At the r2SCAN+rVV10 level, a-Si24.9Ca10.4Al1.9O62.9 (remark: a learned potential made the glass) shows a density of 2.591 g/cm3, a Young's modulus of 66.9 GPa, an avg. CN of cations of 4.56, a bond length averaged over all bonds of 1.918 Å and a ΔE_f of -3.10 eV per atom. According to r2SCAN with HSE06's shift, a-GeAsSe (atomic ratio Ge:As:Se = 35:34:31) (remark: a learned potential made the glass) has a n (λ = 1550 nm) of 3.696. According to r2SCAN with HSE06's shift, a-Al27.4Si6.9B4.2O61.4 (remark: a learned potential made the glass) has a calculated band gap energy by the Tauc method of 5.99 eV and a n (λ = 633 nm) of 1.608. At the r²SCAN level, amorphous Si0.88La0.12OxNy (N/(N+O) = 0.2) (remark: a learned potential made the glass) shows a formation energy E_f of -2.575 eV per atom. At the r2SCAN+rVV10 level, amorphous La0.61Al0.39OxNy (N/(N+O) = 0.15) (remark: a learned potential made the glass) shows a density of 5.331 g/cm3, a Young's modulus of 93.5 GPa, an avg. CN of cations of 5.52, a bond length averaged over all bonds of 2.290 Å and a ΔE_f of -3.20 eV per atom. At the r²SCAN level, a-Ti17.4Nb13.7O68.9 (remark: a learned potential made the glass) shows a DC dielectric constant of 26.7. At the r2SCAN+rVV10 level, amorphous Sn56Zr28In16 oxide (remark: a learned potential made the glass) shows a density of 6.241 g/cm3, a Young's modulus of 121 GPa, an avg. CN of cations of 6.02, a bond length averaged over all bonds of 2.101 Å and a ΔE_f of -2.28 eV per atom. At the HSE06 level, amorphous As18Ge14Sb6Se62 (remark: a learned potential made the glass) shows a calculated electronic band gap ignoring tail states of 2.23 eV. According to r2SCAN with HSE06's shift, a-GeTeSe (atomic ratio Ge:Te:Se = 37:26:37) (remark: a learned potential made the glass; this method failed a lab check: Tauc gap, between like materials) has a calculated band gap energy by the Tauc method of 0.785 eV. At the r2SCAN+rVV10 level, a-SiTeSe (atomic ratio Si:Te:Se = 42:27:31) (remark: a learned potential made the glass) shows a density of 3.755 g/cm3, a Young's modulus of 24.5 GPa, a mean coordination number (MCN) of 2.85, a bond length averaged over all bonds of 2.401 Å and a ΔE_f of -0.154 eV per atom. At the r²SCAN level, a-GaGeTe (atomic ratio Ga:Ge:Te = 9:7:84) (remark: a learned potential made the glass) shows a DC dielectric constant of 30.0. At the r2SCAN+rVV10 level, amorphous Si22Ag20Te58 (remark: a learned potential made the glass) shows a density of 5.669 g/cm3, a Young's modulus of 31.4 GPa, a mean coordination number (MCN) of 3.59, a bond length averaged over all bonds of 2.711 Å and a ΔE_f of 0.0350 eV per atom. At the r2SCAN+rVV10 level, a-Al26.6Si15.6O30.6N27.1 (remark: a learned potential made the glass) shows a density of 3.050 g/cm3, a Young's modulus of 187 GPa, an avg. CN of cations of 4.19, a bond length averaged over all bonds of 1.799 Å and a ΔE_f of -2.18 eV per atom. According to r²SCAN, amorphous Si77N18B5 at 2.387 g/cm³ (remark: a learned potential made the glass) has a DC dielectric constant of 15.5. According to r2SCAN+rVV10, amorphous In80Sn20 oxide (remark: a learned potential made the glass) has a density of 6.799 g/cm3, a Young's modulus of 106 GPa, an avg. CN of cations of 5.68, a bond length averaged over all bonds of 2.139 Å and a ΔE_f of -1.77 eV per atom. According to r2SCAN+rVV10, a-C:H (69 at.% C and 31 at.% H, ρ = 2.236 g/cm³) (remark: a learned potential made the glass) has a Young's modulus of 249 GPa, a mean coordination number (MCN) of 3.38, a bond length averaged over all bonds of 1.473 Å, a ΔE_f of 0.275 eV per atom and a p of 11 GPa. At the r2SCAN with HSE06's shift level, a-Al13.3Hf11.4La7.4Mg7O60.9 (remark: a learned potential made the glass) shows a calculated band gap energy by the Tauc method of 5.71 eV and a n (λ = 633 nm) of 1.900. At the a learned potential level, a-GaAsSeS (atomic ratio Ga:As:Se:S = 9:24:11.4:55.6) shows a density of 3.151 g/cm3, an atom density of 37.15 atoms/nm³ and an average CN of 2.448. At the r2SCAN+rVV10 level, a-SnGeTeSe (atomic ratio Sn:Ge:Te:Se = 13:48:23:16) (remark: a learned potential made the glass) shows a density of 5.445 g/cm3, a Young's modulus of 40.3 GPa, a mean coordination number (MCN) of 3.26, a bond length averaged over all bonds of 2.641 Å and a ΔE_f of -0.0208 eV per atom. At the r2SCAN+D3 level, amorphous Ge32As20Se48 (remark: a learned potential made the glass) shows a formation energy E_f of -0.0885 eV per atom. At the r2SCAN with HSE06's shift level, a-GeTeSe (atomic ratio Ge:Te:Se = 23:48:29) (remark: a learned potential made the glass; this method failed a lab check: Tauc gap, between like materials) shows a calculated band gap energy by the Tauc method of 0.905 eV. According to r2SCAN+rVV10, a-GeAsTe (atomic ratio Ge:As:Te = 15:22:63) (remark: a learned potential made the glass) has a density of 5.383 g/cm3, a Young's modulus of 20.7 GPa, a mean coordination number (MCN) of 2.57, a bond length averaged over all bonds of 2.656 Å and a ΔE_f of 0.0891 eV per atom. At the r2SCAN with HSE06's shift level, a-GeSbS (atomic ratio Ge:Sb:S = 32:30:38) (remark: a learned potential made the glass; this method failed a lab check: Tauc gap, between like materials) shows a calculated band gap energy by the Tauc method of 0.649 eV. At the r2SCAN+rVV10 level, a-GeAsS (atomic ratio Ge:As:S = 21:21:58) (remark: a learned potential made the glass) shows a density of 3.058 g/cm3, a Young's modulus of 18.4 GPa, a mean coordination number (MCN) of 2.62, a bond length averaged over all bonds of 2.276 Å and a ΔE_f of -0.195 eV per atom. At the r2SCAN with HSE06's shift level, a-GaGeAsSe (atomic ratio Ga:Ge:As:Se = 16:23:22:39) (remark: a learned potential made the glass; this method failed a lab check: Tauc gap, between like materials) shows a calculated band gap energy by the Tauc method of 1.10 eV. At the r2SCAN+rVV10 level, a-GeSiTe (atomic ratio Ge:Si:Te = 22:14:64) (remark: a learned potential made the glass) shows a density of 4.924 g/cm3, a Young's modulus of 19.3 GPa, a mean coordination number (MCN) of 2.69, a bond length averaged over all bonds of 2.601 Å and a ΔE_f of 0.0367 eV per atom. At the HSE06 level, amorphous Ge40Ga5Te34.1Se20.9 (remark: a learned potential made the glass) shows a calculated electronic band gap ignoring tail states of 1.43 eV. At the r2SCAN+rVV10 level, a-GeSbTeSe (atomic ratio Ge:Sb:Te:Se = 13:42:34:11) (remark: a learned potential made the glass) shows a density of 5.763 g/cm3, a Young's modulus of 24.7 GPa, a mean coordination number (MCN) of 2.82, a bond length averaged over all bonds of 2.797 Å and a ΔE_f of 0.0150 eV per atom. According to r2SCAN with HSE06's shift, a-Ti12.8Ta11.5Sc8.5O67.2 (remark: a learned potential made the glass) has a calculated band gap energy by the Tauc method of 4.30 eV and a n (λ = 633 nm) of 2.206. According to r2SCAN with HSE06's shift, a-B21.2Zn16.5Ti4.7O57.6 (remark: a learned potential made the glass) has a calculated band gap energy by the Tauc method of 4.32 eV and a n (λ = 633 nm) of 1.785. According to r2SCAN+rVV10, a-InSbSe (atomic ratio In:Sb:Se = 16:11:73) (remark: a learned potential made the glass) has a density of 5.095 g/cm3, a Young's modulus of 21.9 GPa, a bond length averaged over all bonds of 2.610 Å and a ΔE_f of -0.235 eV per atom. According to r2SCAN+rVV10, amorphous In68Si19W13 oxide (remark: a learned potential made the glass) has a density of 6.117 g/cm3, a Young's modulus of 92.4 GPa, an avg. CN of cations of 5.35, a bond length averaged over all bonds of 2.045 Å and a ΔE_f of -2.11 eV per atom.